## α-cristobalite SiO2(101) with 4.9 single silanols per nm², reaction Sn-O-H* + InMe3 → Sn-O-InMe2* + CH4 (next cycle's ligand exchange; following O-H* + SnCl4 → O-SnCl3* + HCl and then O-SnCl3* + H2O → O-SnCl2(OH)* + HCl and then O-SnCl2(OH)* + H2O → O-SnCl(OH)2* + HCl and then O-SnCl(OH)2* + H2O → O-Sn(OH)3* + HCl; the grafted Sn is bonded to one O and one OH of the surface), 1.63 nm² cell
r2SCAN+rVV10 results
remark: this method missed its lab check on barriers; other bonds change too; the starting surface has a lower form
forward barrier from the adsorbed state: 0.64 eV
transition state energy ETS referenced to the non-interacting reactants: -0.39 eV
Ea,rev (from adsorbed products): 1.54 eV
largest energy rise from any state to any later state along the reaction coordinate, including product desorption: 0.64 eV